First-principles data

With optB88-vdW, we obtain for an ultrathin sheet of HfNI (+1% in-plane biaxial strain) a conduction band minimum below the vacuum level of 4.36 eV.